DFT results

formula	case	functional	remark	result
m-HfO₂	lanthanum–hydrogen defect pair (La_{Hf}–Hᵢ), μ_tot(q = -1) = 1 μB, μ_tot(q = -2) = 0 μB, q = -1 in a metastable atomic configuration	HISS + one-dimensional multiphonon theory with HSE06 coupling	one charge is never the lowest (negative U); depends on where the coupling is taken; such values missed their lab check badly, and real capture can be far faster	direct multiphonon capture cross-section at 300 K (electron capture at charge -1) 1.3e-19 cm²
GaN	tin–vacancy defect pair (Sn_{Ga}–Vac_{Ga}), spin magnetic moments of 1 and 0 μB in charge states -1 and -2, respectively	HISS + one-dimensional multiphonon theory with HSE06 coupling	from an extrapolated curve; other routes probably dominate; such values missed their lab check badly, and real capture can be far faster	direct multiphonon capture cross-section at 300 K (hole capture at charge -2) 3.1e-21 cm²